Computed values

Q: What does DFT-r2SCAN give for LaTaPt2Sn2 (Pmn2_1, orthorhombic)?
A: The mean Bader charge (La) is 1.53 e, the mean Bader charge (Ta) is 1.55 e, the mean Bader charge (Pt) is -1.67 e and the mean Bader charge (Sn) is 0.13 e.

Q: What does DFT-r2SCAN give for Pb3Bi2F12 (P1, triclinic)?
A: The mean Bader charge (Pb) is 1.63 e, the mean Bader charge (Bi) is 2.27 e and the mean Bader charge (F) is -0.78 e.

Task: estimate the DFT-r2SCAN result for TaCrGa (Imma).
Answer: mean Bader charge (Ta) 0.56 e, mean Bader charge (Cr) 0.08 e and mean Bader charge (Ga) -0.64 e

Q: What does DFT-r2SCAN give for Mg4NiAg2 (R-3m, rhombohedral)?
A: The mean Bader charge (Mg) is 1.50 e, the mean Bader charge (Ni) is -1.51 e and the mean Bader charge (Ag) is -2.25 e.

Task: estimate the r2SCAN+rVV10 result for Ra2HgSb2 (Ibam, orthorhombic).
Answer: mean Bader charge (Ra) 1.35 e, mean Bader charge (Hg) -0.32 e and mean Bader charge (Sb) -1.19 e

Task: estimate the DFT-r2SCAN result for BaBiO3 (C2/m, monoclinic).
Answer: mean Bader charge (Ba) 1.60 e, mean Bader charge (Bi) 2.17 e and mean Bader charge (O) -1.26 e

Q: What does r2SCAN+rVV10 give for AgH2I3 (P-1, triclinic)?
A: The mean Bader charge (Ag) is 0.32 e, the mean Bader charge (H) is 0.04 e and the mean Bader charge (I) is -0.13 e.

Q: What does r2SCAN+rVV10 give for Sr3GeSe4 (Pmm2, orthorhombic)?
A: The mean Bader charge (Sr) is 1.50 e, the mean Bader charge (Ge) is 0.71 e and the mean Bader charge (Se) is -1.30 e.

Q: What does DFT-r2SCAN give for V2MoGe (P4_2/mmc, tetragonal)?
A: The mean Bader charge (V) is 0.59 e, the mean Bader charge (Mo) is -0.12 e and the mean Bader charge (Ge) is -1.07 e.

Q: What does DFT-r2SCAN give for Sc6FeIn2 (P-62m)?
A: The mean Bader charge (Sc) is 1.29 e, the mean Bader charge (Fe) is -3.22 e and the mean Bader charge (In) is -2.26 e.

Task: estimate the DFT-r2SCAN result for ordered Hf0.5Zr0.5In (P4/mmm, tetragonal).
Answer: mean Bader charge (Hf) 0.79 e, mean Bader charge (Zr) 0.87 e and mean Bader charge (In) -0.83 e

Q: What does DFT-r2SCAN give for ScZrTi (Cmcm, orthorhombic)?
A: The mean Bader charge (Sc) is 0.91 e, the mean Bader charge (Zr) is -0.18 e and the mean Bader charge (Ti) is -0.73 e.